Simulation summary

We ran LDA on monoclinic KTl2InF4 (potassium thallium indium fluoride) (Pm, #6) and found that its average ε_∞ is 4.362 and its orientationally averaged refractive index in the long-wavelength limit is 2.088.
We ran mBEEF on cubic intermetallic Nb3Fe (Fm-3m, #225) (remark: doubtful: a missing or small moment may come from starting with too little spin, or none) and found that its V/N is 15.5 Å^3/atom.
When Ag2AlBS4 (I-4) is calculated with GW (G₀W₀@r2SCAN), the theoretical bandgap energy is 3.25 eV.
We ran r2SCAN+rVV10 on tetragonal Ti2AuH2 (titanium gold hydride) (I4/mmm, #139) and found that its N(E) within ~0.2 eV of E_F is 0.834 states/eV per atom.